Within r2SCAN meta-GGA, Sc4RhIr in C2/c is found to have a ⟨V_Bader⟩(Sc) of 13.6 Å³, a ⟨V_Bader⟩(Rh) of 29.0 Å³ and a ⟨V_Bader⟩(Ir) of 39.6 Å³.